Calculated properties

1. hexagonal WC (P-6m2): RPBE density of states within about 0.2 eV of the Fermi level 0.140 states/eV per atom, Drude plasma energy (mean over directions) 3.197 eV, Drude plasma energy (in the basal plane) 3.199 eV, Drude plasma energy (along c) 3.192 eV, resistivity times mean free path, ρλ (mean over directions) 26.27 10⁻¹⁶ Ω m², resistivity times mean free path, ρλ (in the basal plane) 25.20 10⁻¹⁶ Ω m²